Simulation summary

At the HSE06 hybrid DFT level, La2Co2O5 (C2/c) shows a mean separation ⟨d⟩ between cobalt and its 4 closest neighbors of 1.961 Å.